Compound	Symmetry	Method	Shear modulus [GPa]	Young's modulus [GPa]	Poisson ratio	Density [g/cm³]	Hydrostatic bulk modulus [GPa]	Universal anisotropy index
MoO$_{8}$V$_{2}$	C2/m, monoclinic	r2SCAN meta-GGA	80.6	209	0.29	3.94	167	1.1
BiFO$_{3}$Te	Pca2$_{1}$, orthorhombic	r2SCAN meta-GGA	24.3	64.2	0.32	7.35	59.8	1.8